First-principles data

With optB88-vdW//rev-vdW-DF2, we obtain for molecularly adsorbed H(acac) on Rh(211) (Hacac: acetylacetone (enol)) (remark: the same calculation in rev-vdW-DF2 missed its lab check on binding energies) a harmonic Gibbs free energy of adsorption at 10 Pa and 200 °C of -0.61 eV, a harmonic Gibbs free energy of adsorption at 10 Pa and 300 °C of -0.32 eV and a harmonic Gibbs free energy of adsorption at 10 Pa and 400 °C of -0.03 eV.

With PBE0-D3(BJ), we obtain for the gas-phase reaction Zn(NEtMe)2 + H2S → Zn(NEtMe)(SH) + HNEtMe (remark: not checked against measurements; the reactants first form a complex; the barrier from the reactants' complex may be much higher) a single-step enthalpy barrier at 298 K from separated reactants of -23.8 kJ mol⁻¹ and an entropy of activation at 298 K and 1 bar (elementary step, from separated reactants) of -155 J/(mol K).

Calculations on interstitial hydrogen near the Si(001)/SiO₂ interface (model 2) (Δz = 0.1 Å into Si from interface 2, 2 Si bonded in the +1 state, 1 Si in the -1 state) with HISS (remark: one site in one model; one charge is only metastable; its depth differs with its charge; the same calculation in HSE06 missed its lab check) yield a Fermi energy relative to the Si VBM at which charge states 0 and -1 are equally stable of 1.45 eV.

Calculations on bis(cyclopentadienyl)dihydridomolybdenum adsorbed on a full inhibitor layer of acetylacetone (enol) (bound by Hacac + NH2* → C5H7O2* + NH3; 3.4 per nm²) on NH₂/NH-terminated amorphous Si₃N₄ (4.3 NH₂/nm², 4.3 NH/nm²) (1.16 nm² surface unit cell, gas-phase pressure of 10 Pa) with transition-state theory on HSE06-D3(BJ)//r2SCAN+rVV10 (remark: not checked against measurements; one patch of a glass that a learned potential made; the slab has a lower form; with estimated vibrations) yield a log10 of the equilibrium fractional coverage of the molecular (non-dissociated) precursor state at 250 °C, ignoring its reactions of -7.2.

Calculations on the reaction RuCpEt(CO)2 → Ru(C5H5)Et(CO)* + CO (RuCpEt(CO)2 = dicarbonyl(cyclopentadienyl)(ethyl)ruthenium) at a full inhibitor layer of (dimethylamino)trimethylsilane (bound by SiMe3(NMe2) + H* → SiC3H9* + C2H7N; 0.7 per nm²) on methylated a-SiO₂ slab modeling SiOCH, bearing 2.8 Si-CH₃ groups and 1.4 OH groups per nm² (1.45 nm² surface unit cell, gas-phase pressure of 10 Pa) with transition-state theory on rev-vdW-DF2//r2SCAN+rVV10 (remark: not checked against measurements; an unconfirmed saddle; one patch of a glass that a learned potential made; the separated products may be too high; the slab may have a lower form; with estimated vibrations) yield a log10 of the site-normalized net reaction rate in s⁻¹ at 150 °C, with competing channels neglected of -23.7, a log10 of the site-normalized net reaction rate in s⁻¹ at 250 °C, with competing channels neglected of -19.5 and a log10 of the site-normalized net reaction rate in s⁻¹ at 350 °C, with competing channels neglected of -16.6.

Calculations on the reaction SiI2N(C(CH3)(NCH3))(CH3)* → SiIN(C(CH3)(NCH3))(CH3)* + I* on Sc/Si-terminated ScSi(010) (axes c < a < b) with optB88-vdW//rev-vdW-DF2 (remark: the same calculation in rev-vdW-DF2 missed its lab check; the program warned about an electronic state; the saddle is mainly another motion than the bond's breaking) yield an activation energy from the adsorbed reactant of 0.04 eV.

Calculations on (Mg, Ta)-codoped w-AlN with Mg on 25% and Ta on 12.5% of cation sites (Al₃₀Mg₁₂Ta₆N₄₈ SQS (one configuration), (0001) film strained biaxially by 0%, homogeneous +P to -P or reverse switching through the layered hexagonal structure) with DFT (PBEsol) (remark: not checked against measurements) yield a ferroelectric switching energy barrier of 195.8 meV per formula unit, a total energy change on polarization reversal with the dopant configuration frozen of -0.4 meV per formula unit and a half of the polarisation reversal 2P_s along the c-axis of 121.0 μC/cm2.

With PBEsol on rescaled r2SCAN geometries, we obtain for a freestanding 0.32-nm-thick (001)-oriented thin film of RhSi [Pnma] (4 atomic layers, Si termination top and bottom, bulk-truncated d12(Si–Rh) = 0.93 Å) (remark: the relaxation wasn't fully converged; functionals differ widely on its moments) a density of states at the Fermi level of 1.67 states/(eV atom).

Calculations on a freestanding 1.88-nm-thick (0001)-oriented thin film of TaN [P6̄m2] (13 atomic planes thick, tantalum outermost on each side) with r2SCAN meta-GGA (remark: magnetic here, unlike the bulk, perhaps spuriously; functionals differ widely on its moments; another spin state competes) yield a maximum magnetic moment per atomic site of 0.21 μB, a lowest signed atom-resolved magnetic moment (positive along the largest moment) of 0.00 μB and a signed sum of atomic magnetic moments in the 13-atom cell of 0.44 μB.

Calculations on indium-site gold in InP with r2SCAN+rVV10 yield a QTAIM charge of the Au atom with the defect in the 0 charge state of -0.12 e, a QTAIM charge of the Au atom with the defect in the -1 charge state of -0.17 e and a QTAIM charge of the Au atom with the defect in the -2 charge state of -0.22 e.

Calculations on the initial uptake of tetrakis(dimethylamido)molybdenum after the inhibitor (dimethylamino)trimethylsilane (100 Pa; a layer with a one-molecule gap in each cell wherever it stays) on bare Mo(110) versus amorphous Si₃N₄ with surface densities of 4.3 nm⁻² NH₂ and 4.3 nm⁻² NH (precursor gas at 10 Pa) with transition-state theory on optB88-vdW//r2SCAN+rVV10 (no better than guessing on published processes) (remark: r2SCAN+rVV10 missed its lab check on sticking probabilities; first steps on ideal surfaces, not a film's selectivity; one patch of a glass that a learned potential made; the reference surface relaxed to a lower form; the slab has a lower form; this approach missed its lab check on selectivity; uptake on Mo(110) may be too high) yield a log10(R_Mo(110)/R_Si₃N₄) for uptake at 150 °C of 3.6, a log10(R_Mo(110)/R_Si₃N₄) for uptake at 250 °C of 4.2 and a log10(R_Mo(110)/R_Si₃N₄) for uptake at 350 °C of 4.6.

Calculations on wurtzite-structure ZnO (film orientation (0001), biaxial strain ε = +2%) with DFT (PBEsol) (remark: not checked against measurements) yield a static k value perpendicular to the c-axis at fixed strain of 10.48 and a c-axis static dielectric constant, strain-clamped of 11.36.